Calculated properties

crystal & space group & system & method & remark & result \\
\hline
CuLiPRb & P21/m & - & GGA-PBEsol & - & average electron effective mass 0.28 mₑ \\
CdGa2S2Se2 & P1 & on the lattice of MnGa2S2Se2 & r²SCAN & - & B0 48 GPa \\
C2Hf3Mo2N3 & R3m & at 2.5 GPa & HSE & - & computed band gap 0.0 eV \\
V7Ga2O6 & C2/m & - & r²SCAN & doubtful: a missing or small moment may come from starting with too little spin, or none & V-site bond distance averaged over the first neighbor shell 1.999 Å \\
Nb4W5Mo & P4/mmm & -1.6% uniaxial strain along [100] & r²SCAN & - & DOS within ~0.2 eV of EF 0.494 states/eV per atom; strain energy 4.872 meV per atom; uniaxial stress (tension positive) -5.782 GPa \\
Cu3NbSe3Te & R3m & - & PET-OMat-S+D3(BJ) (machine-learned potential) & - & B0 42 GPa \\
CdCuNaS2 & P3m1 & at 6 GPa & HSE & - & ΔV/V -9.995 % \\
GeN4SiZr & Imma & - & HSE & - & computed band gap 1.6 eV \\
Ag2S2Sr & C2/c & - & GGA-PBEsol & doubtful: it relaxed to a cell whose proportions differ from the given one's by over 8%; without LO-TO splitting & maximum zone-center phonon frequency (no LO-TO splitting) 289 cm⁻¹ \\
Ag2ZnSiO4 & Pc & +1.5% biaxial strain in the (010) plane & GGA-PBEsol & - & computed band gap 0.6 eV \\
CoGa2O6 & Pnnm & on the lattice of IrGa2O6 & r²SCAN & - & DOS within ~0.4 eV of EF 0.365 states/eV per atom; spin polarisation in the vicinity of the Fermi level -98.81 %; largest local magnetic moment (spin contribution) 0.925 μ_B \\
Cr4Se8Zr & P-3m1 & on the lattice of Cr4TiSe8 & HSE & - & magnetization M 0.9 Bohr magnetons per atom \\
C20H14S2 & P21/c & at 3 GPa & DD-RSH-CAM & - & computed minimum vertical band gap 2.161 eV \\
Mn2O7Sr3 & I4/mmm & - & PBE+U & - & largest local magnetic moment (spin contribution) 3.000 μ_B \\
Sn4HfS4Se6 & P3m1 & - & r²SCAN & - & average electron effective mass 0.46 mₑ \\
BaLaO6SrTa & Cm & +3% uniaxial strain along [001], other dimensions held & HSE & - & average electron effective mass 0.81 mₑ \\
Zr3CrAl2C2 & P3m1 & - & PET-OMat-S (machine-learned potential) & - & elastic stiffness constant C44 93.03 GPa; VRH Poisson's ratio 0.223; longitudinal sound speed in the polycrystalline material 6.675 km s⁻¹; polycrystalline transverse sound velocity 3.988 km s⁻¹; Debye temperature ΘD from the average sound velocity 523.3 K \\
BaF6Pb & R-3 & - & HSE & - & computed minimum vertical band gap 5.361 eV \\
BaSr2Mg3O6 & C2 & +3% shear strain between [100] and [010] & EV93 & - & computed band gap 3.8 eV \\
Mg4Zn3O7 & R-3m & R-3m order with 14% unlike pairs & rigid-ion Morse (force field) & - & average volume per atom 9 Å³ per atom \\
C3Ge2Pb7 & Cm & - & PET-MAD-S 1.6 (machine-learned potential) & - & Hill shear modulus 11.10 GPa; Young's modulus (Voigt–Reuss–Hill average) 30.25 GPa; VRH Poisson's ratio 0.362; longitudinal sound speed in the polycrystalline material 2.382 km s⁻¹; polycrystalline transverse sound velocity 1.106 km s⁻¹; Debye temperature ΘD from the average sound velocity 127.0 K \\
Ag2BaGeS3Se & P21 & -2% biaxial strain in the (100) plane & HSE12 & - & computed band gap 1.9 eV \\
TlMnF3 & Pm-3m & +2% uniaxial strain along [001] & TASK & doubtful & reciprocal of the direction-averaged inverse hole effective mass 4.545 mₑ \\
Al4V5 & I4/mmm & -0.5% biaxial strain in the (110) plane & r²SCAN & - & average volume per atom 14 Å³ per atom \\